compound	symmetry	system	functional	remark	result
BN	F-43m, no. 216	oxygen at the nitrogen position (O<sub>N</sub>), charge 0, spin 1/2, about Td symmetry, nucleus: B with 3 N at 1.53 Å and 1 O at 1.65 Å, with the most spin, mean of 4 alike	DFT-HSE06	this charge is never the stable one; may not be the lowest state of this charge; not fully relaxed; the cell is far too small for this state; in a test radical the isotropic part was over 25% off the all-electron value	¹¹B isotropic HFCC 3.59 MHz; axial part b of the boron-11 hyperfine tensor (where A∥ = a + 2b) 2.75 MHz
quartz (SiO<sub>2</sub>)	P3<sub>2</sub>21, no. 154	carbon-boron pair (C<sub>O</sub>–B<sub>Si</sub>), charge 0, spin 1/2, about C1 symmetry, nucleus: B with 2 O at 1.35 to 1.36 Å and 1 C at 1.55 Å, part of the defect, 1.55 Å from the atom with the most spin	PBEsol on HSE06 geometries	-	¹¹B isotropic HFCC -27.5 MHz; axial part b of the boron-11 hyperfine tensor (where A∥ = a + 2b) 1.87 MHz; C<sub>Q</sub>(¹¹B) 3.78 MHz; ∫(ρ↑ − ρ↓) dV over the atom's Voronoi cell 0.015 electrons